{"formula": "Cs3Hg6Tl", "sg": "R-3m", "xc": "r²SCAN", "enthalpy of formation [eV/atom]": -0.23}
{"formula": "Ho3FeO6", "sg": "R-3", "xc": "r²SCAN", "Λ50 at room temperature (phonon BTE, r2SCAN) [nm]": 98.5, "four-phonon contribution to the total scattering rate of heat-carrying phonons at room temperature (BTE, r2SCAN) [%]": 3.2}
{"formula": "Sc2Nb3Ge3", "sg": "Amm2, orthorhombic", "case": "(011) surface plane", "xc": "r²SCAN", "γ_surf [J m-2]": 1.92}
{"formula": "scandium aluminate perovskite", "sg": "Pnma, orthorhombic", "experiment": "density 4.28 g/cm³ (perovskite)", "xc": "PBE0", "calculated direct gap Eg^dir [eV]": 7.54, "ρ_calc [g/cm³]": 4.31, "energy relative to competing phases [meV per atom]": 25}